compound  symmetry  case  method  n at 589 nm including e–h interaction  measured
CaY$_2$O$_4$  #227  -  HSE06+BSE  1.972  -
Sr$_2$Sc$_2$O$_5$  #123  in the unit cell of Sr$_2$Lu$_2$O$_5$  HSE06+BSE  2.084  -
cotunnite HfO2  Pnma  +3% biaxial strain in the (001) plane, other dimensions held  HSE06+BSE  2.357  unstrained HfO2 (phase not stated): refractive index = 2.08 (at 600 nm, 298 K)
wurtzite MgTe  P63mc  -  HSE06+BSE  2.734  -
BaSrZr$_2$O$_6$  #160  under an applied pressure of 5 GPa  HSE06+BSE  2.202  -
SbAlO$_3$  #160  -  HSE06+BSE  2.410  -
MgGa$_2$HfO$_6$  #146  +3% axial strain in the [0001] direction  HSE06+BSE  2.071  -
La$_2$Zr$_2$O$_7$  #12  +1.5% isotropic strain within the (001) plane  HSE06+BSE  1.989  -
BaSr$_5$ZrO$_8$  #71  -  HSE06+BSE  1.984  -
Sr$_2$PbH$_8$  #12  in the unit cell of Sr$_2$SnH$_8$  G0W0+BSE  2.241  -
Ca$_2$CdO$_3$  #71  -  HSE06+BSE  2.117  -
LaYO$_3$  #74  +2% isotropic strain within the (100) plane  HSE06+BSE  2.132  -
SrPbSnO4  Cmcm  -  evGW0+BSE  2.535  -
RbYbBr$_3$  #221  -  HSE06+BSE  1.914  -
GaBN2  P-4m2  +1% uniaxial strain along [110]  HSE06+BSE  2.392  -
Mg$_2$Al$_3$GaO$_8$  #166  -  HSE06+BSE  1.782  -